First-principles data

formula, case, theory, remark, result
gas-phase ion-pair production with cation rearrangement (e⁻ + GaH2(NiPr2) → GaH2⁻ + NiPr2⁺ + e⁻), -, r2SCAN-D4//ωB97X-D3(BJ), not checked against measurements, thermochemical threshold energy at 0 K 7.31 eV
tetragonal Nb4N3, r2SCAN structure, HSE06, -, ballistic conductance per area (across the (001) plane) 0.532 ×10¹⁵ S/m²; ballistic conductance per area (across the (100) plane) 0.750 ×10¹⁵ S/m²; ballistic conductance per area (across the (110) plane) 0.713 ×10¹⁵ S/m²; ballistic conductance per area (across the (101) plane) 0.741 ×10¹⁵ S/m²; ballistic conductance per area (across the (111) plane) 0.722 ×10¹⁵ S/m²
"Si0.5Ge0.5(100)-(2×1), with one H on each dimer atom", "etch step (*Si)Si(OH)3 + H2O(g) → *SiH + Si(OH)4(g) (H2O breaking the last Si-Si back bond; once the site has reacted with 2 H2O), at the Si that starts bonded to O at 1.63, O at 1.64, O at 1.65 and Si at 2.36 Å, whose 2.36 Å bond breaks, 1.22 nm² cell", HSE06-D3(BJ)//r2SCAN+rVV10 with a ωB97M-V cluster correction, not checked against measurements; may include the relief of strain in an etched pit; one random arrangement of the alloy, "reaction energy (from the separated reactants to the separated products) -1.14 eV; reaction energy (from the separated reactants to the adsorbed products, before desorption) -1.63 eV; desorption energy of the gaseous product 0.49 eV"
the gas-phase dissociative electron attachment e⁻ + SiMeEt → SiMe + C2H5⁻, -, B2GP-PLYP-D3(BJ)//ωB97X-D3(BJ), not checked against measurements, thermochemical threshold energy at 0 K 3.25 eV
a-In-Zn-O (cation ratio In:Zn = 1:5), "Zn atom (neighbours O at 1.89, 1.98 and 2.20 Å; H at 1.58 Å; nearest metal Zn at 2.56 Å; 1.58 Å from the defect) at an O vacancy holding two H (charge 0; as two H on metals; the missing O was bonded to 1 In and 3 Zn; nearest metals Zn at 2.0 Å, Zn at 2.1 Å, In at 2.4 Å, Zn at 2.6 Å and Zn at 2.6 Å)", HSE06 ΔSCF on r2SCAN geometries, not checked against measurements; a learned potential made the glass, core-level Zn 2p binding-energy shift (relative to its element's mean in the defect-free film) 0.34 eV
clean (-111)-oriented slab of monoclinic ZrO2, "etch step *Zr + *OH + HCl(g) → *Zr-Cl + H2O(g) (HCl turning OH into H2O; once the site has reacted with 1 HCl), 1.33 nm² cell", HSE06-D3(BJ)//r2SCAN+rVV10, not checked against measurements; other bonds change too, "overall barrier (largest rise from any state to a later one, desorption included) 0.62 eV"
gas-phase ion-pair formation e⁻ + Si(OMe)3(OEt) → Si(OMe)2(OEt)⁺ + OCH3⁻ + e⁻, -, r2SCAN-D4//ωB97X-D3(BJ), not checked against measurements, thermochemical threshold energy at 0 K 9.68 eV
clean Mo(110), "surface Mo atom (bonded to 10 Mo, and to C of the adsorbate; level with the adsorbate-free surface's top heavy atom; one of 3 alike) beside reacted AlMe2(OiPr) (split into C4H10AlO (on Mo) and CH3 (on Mo)), coverage 0.89 per nm²", RPBE ΔSCF on r2SCAN+rVV10 geometries, "its lab check passed, but had no case like this; other products may be lower", "core-level Mo 3d5/2 binding energy (from the Fermi level, calibrated to one measured line) 227.73 eV; core-level Mo 3d5/2 binding-energy shift (relative to the substrate's own line) -0.16 eV"
gaseous NbO(NH2)⁻, anion of: amidooxoniobium, ωB97M-V//ωB97X-D3(BJ), a ground state's spin is unsure, ground-state spin multiplicity 4
beta-Si3N4, "interstitial gold atom, charge 0, spin 1/2, about C3h symmetry, nucleus: Si with 4 N at 1.72 to 1.75 Å, 3.09 Å from the atom with the most spin, mean of 6 alike", DD-PBE0 on HSE06 geometries, the isotropic part lacks core polarization, isotropic ²⁹Si hyperfine coupling a -0.85 MHz; axial ²⁹Si hyperfine coupling b (A∥ = a + 2b) -0.55 MHz
a-Ga-Zn-O (cation ratio Ga:Zn = 1:1), "Zn atom (neighbours O at 1.97, 2.01 and 2.11 Å; H at 1.66 Å; nearest metal Zn at 2.64 Å; 1.66 Å from the defect) at interstitial H (charge -1; as H on metal; nearest metals Zn at 1.7 Å, Zn at 1.9 Å, Zn at 2.3 Å, Zn at 2.8 Å and Zn at 3.0 Å)", LAK on r2SCAN geometries, such values missed their lab check; a learned potential made the glass; usually not the lowest form at this charge; includes a lasting rearrangement of the glass, quadrupole coupling C_Q of ⁶⁷Zn 34.2 MHz; field-gradient asymmetry η 0.56
S_i (within the layer) in free-standing single-layer GaS, -, r2SCAN+rVV10, not checked against measurements, binding energy of the free neutral atom to the sheet (positive if bound) 2.79 eV